Calculated properties

According to PBE, Ag2Cu3NiIn2 [R3m] (at 3 GPa) has a N(E) within ~0.2 eV of EF of 0.345 states/eV per atom.
At the TPSS level, CoAuCu2Zn4 [Pmmm] shows a N(E) within ~0.2 eV of EF of 0.431 states/eV per atom.
According to WC, W3Ni2 [I4/mmm] (remark: doubtful) has a N(E) within ~0.2 eV of EF of 0.380 states/eV per atom.
At the PBE level, YBaCuFeO5 [P4mm] (-1% biaxial strain in the (001) plane) shows a N(E) within ~0.2 eV of EF of 0.190 states/eV per atom, a largest local spin magnetic moment μ_spin of 3.285 μB and an elastic strain energy of 2.819 meV atom⁻¹.
At the PBE+D3(BJ) level, Cd2HgBr3I3 [I-4m2] (at 0.5 GPa) (remark: doubtful) shows a N(E) within ~0.2 eV of EF of 0.050 states/eV per atom.
At the WC level, Fe2Co3Ni3 [Pmmm] shows a N(E) within ~0.2 eV of EF of 0.805 states/eV per atom, a spin polarisation in the vicinity of the Fermi level of -58.27 % and a largest local spin magnetic moment μ_spin of 2.730 μB.
At the PBEsol level, MnFe3 [Pm-3m] (+0.5% biaxial strain in the (001) plane) (remark: doubtful) shows a N(E) within ~0.2 eV of EF of 1.599 states/eV per atom, an average Fermi velocity of 2.814 10⁵ m/s, an elastic strain energy of 0.570 meV atom⁻¹ and a mean biaxial stress (tension positive) of 1.911 GPa.
According to r2SCAN+rVV10, 6R-tantalum disulfide [R3m] (started as R3m (form 2)) has a N(E) within ~0.2 eV of EF of 0.518 states/eV per atom.
According to PBE, fcc palladium has a N(E) within ~0.2 eV of EF of 2.239 states/eV per atom, an average Fermi velocity of 2.799 10⁵ m/s, a G_Hill of 46.64 GPa, a Hill Young's modulus EH of 128.2 GPa, a single-crystal elastic constant C11 of 203.3 GPa and a single-crystal elastic constant C12 of 153.2 GPa. When it is measured, the shear modulus is 44.1 GPa (polycrystal, 293 K), the Young's modulus is 117 GPa (99.5% purity), the C11 is 227.1 GPa (fcc, 298 K) and the C12 is 176.1 GPa (0 K, adiabatic).
At the PBE level, MnFePt3Ni3 [P-4m2] (+3% biaxial strain in the (001) plane) shows a N(E) within ~0.2 eV of EF of 0.673 states/eV per atom, a spin polarisation in the vicinity of the Fermi level of -28.62 %, a largest local spin magnetic moment μ_spin of 3.722 μB, an elastic strain energy of 16.84 meV atom⁻¹ and a mean biaxial stress (tension positive) of 6.442 GPa.
According to rev-vdW-DF2, Sn2Cd2SeTe3 [Pm] (on the lattice of Sn2Ge2SeTe3) has a N(E) within ~0.2 eV of EF of 0.226 states/eV per atom.
According to PBEsol, Cu2AgSn [Fm-3m] has a N(E) within ~0.2 eV of EF of 0.214 states/eV per atom and an average Fermi velocity of 12.38 10⁵ m/s.
At the PBEsol level, Cd3In [Immm] shows a N(E) within ~0.2 eV of EF of 0.317 states/eV per atom and an average Fermi velocity of 12.45 10⁵ m/s.
According to r2SCAN, Pb2BiNbO6 [P4/mmm] has a N(E) within ~0.2 eV of EF of 0.205 states/eV per atom.
According to SCAN, VGeSi [Fdd2] (+1.5% uniaxial strain along [100]) has a N(E) within ~0.2 eV of EF of 0.579 states/eV per atom.
According to r2SCAN, ThTc2Si2 [I4/mmm] has a N(E) within ~0.2 eV of EF of 0.850 states/eV per atom.